Sc<sub>2</sub>AsS [C2/m] by r2SCAN-L → density of states within about 0.4 eV of the Fermi energy 0.428 states/eV per atom